When Nb2Ru in I4/mmm, tetragonal is calculated with PET-OMAD-S (machine-learned potential), the volume is 16.2 Å^3/atom.

When MoNiAl2 in Fm-3m, cubic (+1% isotropic strain within the (001) plane) is calculated with EAM (force field), the strain energy per atom is -1.216 meV atom⁻¹ and the direction-averaged in-plane stress σip (positive for tension) is -1.183 GPa.

When zinc sulfide (ZnS) in P63mc, hexagonal (+1% isotropic strain within the (0001) plane) is calculated with r²SCAN+D3(BJ), the strain energy per atom is 1.966 meV atom⁻¹ and the direction-averaged in-plane stress σip (positive for tension) is 1.614 GPa.

We ran hybrid DFT (HSE06) on arsenopyrite-type FeAsTe (-1% [010] uniaxial strain) and found that its calculated energy band gap is 1.67 eV.

We ran DFT (PBEsol) on rubidium aluminate (RbAlO2) in I-42d, tetragonal and found that its εs is 9.7.

When Hf5In in P4/mmm, tetragonal is calculated with DFT-LDA, the formation energy is -0.04 eV per atom.

When ordered In0.6Ga0.4P in I-4m2, tetragonal is calculated with DFT (r2SCAN), the directionally averaged hole effective mass (harmonic mean) is 0.195 mₑ.

When CdCu in P4/mmm, tetragonal is calculated with RPA@r²SCAN, the formation energy is -0.01 eV per atom.

When Fr6Te2SeS in P3 is calculated with PET-MAD-S 1.6 (machine-learned potential), the B0 is 13 GPa.

When ScZr3C in Pm-3m is calculated with DFT-LDA, the density of electronic states g(E) within roughly 0.2 eV on either side of the Fermi level is 0.930 states/eV per atom, the VRH shear modulus G is 66.38 GPa, the Young's modulus (Voigt–Reuss–Hill average) is 170.3 GPa, the elastic stiffness c11 is 231.7 GPa, the elastic stiffness c12 is 80.57 GPa and the elastic stiffness c44 is 60.87 GPa.

We ran DFT (r2SCAN) on ordered Cs0.5K0.5Cl0.5I0.5 in R3m, rhombohedral and found that its εs is 5.3.

We ran DFT (r2SCAN) on Ca2Co4B4ON in Cmmm, orthorhombic (-2.4% [100] uniaxial strain) and found that its lowest Γ-point phonon frequency excluding acoustic modes (imaginary reported as negative) is 178.8 1/cm.

When CsCuSe in Cmcm, orthorhombic is calculated with PBE0+SOC, the B0 is 14 GPa.

When ordered Ga0.8Al0.2N in R3m, rhombohedral is calculated with PBEsol0, the calculated minimum vertical band gap is 4.155 eV. In experiments on Ga0.8Al0.2N (alloy, P63mc), the optical gap is 3.88 eV (film, 298 K, n-type, on sapphire, transmission cut-off near 320 nm, optical transmission).

When RbReCl6 in R-3, rhombohedral (with the lattice vectors of CsReCl6) is calculated with DFT (PBEsol), the magnetic moment is 0.25 μB/atom.

We ran r²SCAN+D3(BJ) on ZrS2 in P63mc (-4.5% biaxial strain in the (0001) plane) and found that its strain energy per atom is 53.54 meV atom⁻¹ and its direction-averaged in-plane stress σip (positive for tension) is -8.838 GPa.